DFT results

formula, space group, case, functional, remark, result, observed
C40 VSi2, P6422, -, DFT (r2SCAN), -, heat of formation -0.47 eV per atom, "formation enthalpy = -122 kJ/mol (298 K, Knudsen effusion mass spectrometry)"
As4Ga3In, "Pmm2, no. 25", "+1% equibiaxial strain in (010), other strain components zero", hybrid DFT (HSE06), -, lowest ω_opt(Γ) (< 0 if imaginary) 61.19 1/cm, -
In2La3Zn, "P4/mmm, no. 123", "(001) biaxial strain, ε = +2.25%", hybrid DFT (HSE06), -, lowest ω_opt(Γ) (< 0 if imaginary) 58.45 1/cm, -
Ag5Zn, "P4/mmm, no. 123", -, hybrid DFT (HSE06), -, calculated energy gap 0.00 eV, -
BaS5Sr4, "I4/mmm, no. 139", -, DFT (r2SCAN), -, a-axis length 4.338 angstrom; c 30.60 angstrom; mass density 3.737 g/cc; ⟨dNN⟩ 3.013 angstrom, -
Sn5Si, P-62m, -, hybrid DFT (HSE06), -, V/N 25.0 Å³ per atom, -
Sc3NiGa2Al3, P-62m, -, PET-OMat-S (machine-learned potential), -, G_VRH 68.43 GPa; E_VRH 164.8 GPa; elastic stiffness constant C11 174.5 GPa; elastic stiffness constant C12 42.21 GPa; elastic stiffness constant C13 64.70 GPa; elastic stiffness constant C33 144.3 GPa, -
Al2In2N5Sc, "R3m, no. 160", -, DFT (PBEsol), -, heat of formation -0.81 eV per atom, -
Ca2HfZrSbP3, Pm, -0.5% biaxial strain in the (001) plane, r²SCAN+SOC, -, electronic DOS in a window of about ±0.2 eV centered on the Fermi energy 0.144 states/eV per atom, -
Ni2AuZn3, P4/mmm, -, MACE-MPA-0 (machine-learned potential), doubtful: it relaxed to a cell whose proportions differ from the given one's by over 8%, V/N 13.5 Å³ per atom, -
AsB2N, "P-4m2, no. 115", "(001) biaxial strain, ε = +1%", MACE-MPA-0 (machine-learned potential), doubtful: it relaxed to a cell whose proportions differ from the given one's by over 8%, lowest ω_opt(Γ) (< 0 if imaginary) 315.1 1/cm, -
Al2Rh2Y, "Fmmm, no. 69", -, DFT (PBEsol), -, electronic DOS in a window of about ±0.4 eV centered on the Fermi energy 0.491 states/eV per atom; largest normal-mode wavenumber at the simulation cell's Brillouin-zone center 394.2 1/cm, -
TiW2, "P-3m1, no. 164", -, DFT (PBEsol), -, intrinsic resistivity at 300 K 14.3 μΩ-cm, -
AlCu2InO16W4, "C2, no. 5", -, hybrid DFT (HSE06), -, mean nearest-neighbour (NN) distance of indium for a coordination number of 6 2.137 angstrom; mean nearest-neighbour (NN) distance of aluminum for a coordination number of 6 1.941 angstrom, -
Al2AsGaP2, "Imm2, no. 44", -, DFT (r2SCAN), without LO-TO splitting, highest Γ-point phonon frequency 438 1/cm, -
CaZr2Ir2, I4/mmm, -, PET-OMat-S (machine-learned potential), -, lowest ω_opt(Γ) (< 0 if imaginary) 99.63 1/cm, -